Computed values

Crystal, Symmetry, Functional, Magnetic moment [μ_B/atom]
cubic Sr-Ni-Zn compound Sr3Ni4Zn4, I-43m, r²SCAN, 0.0